First-principles data

Compound & Space group & Theory & Result \\
\hline
monoclinic AuLa$_2$Pt$_3$Si$_2$Sn$_2$ & #5 & PBEsol & mean distance from Si to its 4 nearest neighbours 2.590 Å; mean distance from Sn to its 4 nearest neighbours 2.594 Å \\
orthorhombic ordered Sn$_{0.1875}$Si$_{0.1875}$Ge$_{0.625}$ & #44 & PBE & mean distance from Si to its 4 nearest neighbours 2.499 Å \\
monoclinic C$_3$O$_8$Si & #5 & PBEsol & mean distance from Si to its 4 nearest neighbours 1.631 Å; mean distance from C to its 4 nearest neighbours 1.397 Å \\
Y2SiGeO7 & Cm & PBEsol & mean distance from Si to its 4 nearest neighbours 1.645 Å; mean distance from Ge to its 4 nearest neighbours 1.750 Å \\